Within r2SCAN, WFeP2 in P63/mmc (no spin) is found to have an energy of formation of -0.36 eV/atom.

Within r2SCAN+D4, YLiP2S6 in P-31c, No. 163 is found to have an energy of formation of -1.06 eV/atom.

Within r2SCAN+rVV10, TiSiSe4 in Cmcm, No. 63 is found to have an energy of formation of -0.73 eV/atom.

Zr3Fe8Cd in R3m was studied in r2SCAN, where its energy of formation equals -0.12 eV/atom.

ZnBN in R-3m was studied in r2SCAN+rVV10, where its energy of formation equals -0.91 eV/atom.

MnP-type RhSb was studied in r2SCAN+rVV10, where its energy of formation equals -0.53 eV/atom.

Within r2SCAN+U, In3CrO6 in R3 is found to have an energy of formation of -2.01 eV/atom.

Within r2SCAN, SnCu4Sc in F-43m, No. 216 is found to have an energy of formation of -0.21 eV/atom.

Within r2SCAN+rVV10, KNa4I4Cl in I4/m is found to have an energy of formation of -1.62 eV/atom.

CrAlLi6O4F4 in R3m, No. 160 was studied in r2SCAN+U, where its energy of formation equals -2.95 eV/atom.

Within r2SCAN, half-Heusler SnGaLi is found to have an energy of formation of -0.25 eV/atom.

HI in P-42_1c, No. 114 was studied in r2SCAN+rVV10, where its energy of formation equals 0.01 eV/atom.

Within PBEsol, AlBeCo2 in Fm-3m, No. 225 is found to have an energy of formation of -0.43 eV/atom.

Within r2SCAN, Na3Pt2H9 in P-3m1 is found to have an energy of formation of -0.30 eV/atom.

In2S3 in Pm, No. 6 was studied in HSE06, where its energy of formation equals -0.65 eV/atom. In the lab, In2S3 (I41/amd) shows a formation enthalpy of -85 kcal/mol (298 K).

Within r2SCAN, GaInLa2O6 in P2_1/c, No. 14 is found to have an energy of formation of -2.87 eV/atom.

TiMgK2S4 in P2, No. 3 was studied in r2SCAN, where its energy of formation equals -1.54 eV/atom.

Within r2SCAN, Ga7Zn4Ca3 in Immm, No. 71 is found to have an energy of formation of -0.38 eV/atom.

AgLi2Sb in F-43m, No. 216 was studied in r2SCAN, where its energy of formation equals -0.51 eV/atom.

Within PBE0, Ti2Ba2SiO8 in Pc, No. 7 is found to have an energy of formation of -3.20 eV/atom.

Ta2CsO5F in Imma, No. 74 was studied in r2SCAN+rVV10, where its energy of formation equals -3.09 eV/atom.

Within PBEsol, In4Sn in P3m1 is found to have an energy of formation of 0.01 eV/atom.

MoRhSi in Pnma was studied in r2SCAN, where its energy of formation equals -0.58 eV/atom.

AlPO4 in P2_1, No. 4 was studied in r2SCAN, where its energy of formation equals -2.85 eV/atom. In the lab, AlPO4 (phase not stated) shows a formation enthalpy of -1733.8 kJ/mol, or -2.9949 eV/atom (single crystal, 298 K).

half-Heusler BiPtLa was studied in r2SCAN, where its energy of formation equals -1.17 eV/atom.

Within PBEsol, Ru2CaAs2 in I4/mmm, No. 139 is found to have an energy of formation of -0.66 eV/atom.

UBa2O2Cl2F4 in C2/m, No. 12 was studied in r2SCAN, where its energy of formation equals -3.53 eV/atom.

Within r2SCAN, LaYCF in R-3m is found to have an energy of formation of -1.74 eV/atom.

YO(IO3) in Pca21 was studied in r2SCAN, where its energy of formation equals -1.88 eV/atom.

TlMgLa in P-62m, No. 189 was studied in r2SCAN, where its energy of formation equals -0.48 eV/atom.

Within HSE06+D3, Ba3N2O6H4 in P-1, No. 2 is found to have an energy of formation of -1.65 eV/atom.

Within r2SCAN+rVV10, ScAlSe3 in C2/m is found to have an energy of formation of -1.46 eV/atom.